DFT results

With r2SCAN+U+rVV10, we obtain for FeZrBr7 (space group Pc) an average volume of iron atoms by Bader partitioning of 12.5 Å3, an average volume of zirconium atoms by Bader partitioning of 13.2 Å3 and an average volume of bromine atoms by Bader partitioning of 38.2 Å3.